{"formula": "amorphous GeO2", "case": "reaction Ge-O + NH3 → Ge-NH2 + H-O of one molecule with one Ge-O bond, at one 1.75 Å bond picked for a low transition state, with the attacked Ge bonded to 4 O, and the leaving O to 2 Ge at an angle of 160° to the bond, with the molecule beside it, before it reacts", "xc": "r2SCAN+rVV10", "remark": "a learned potential made the glass", "distance from the attacked Ge to the leaving O [Å]": 1.83, "distance from the attacked Ge to the molecule's N [Å]": 2.05, "distance from the molecule's N to the transferred H [Å]": 1.03, "distance from the leaving O to the transferred H [Å]": 2.62}